With HISS, we obtain for an O vacancy near the interface of orthorhombic Hf0.5Zr0.5O2(100) on amorphous SiO2 (4.4 Å into the amorphous SiO2 from interface 1, at a site bonded to 2 Si) (remark: one site in one model; a metastable level in HSE06; the same calculation in HSE06 missed its lab check) a transition level above valence band of orthorhombic Hf0.5Zr0.5O2 (+1/0) of 4.99 eV.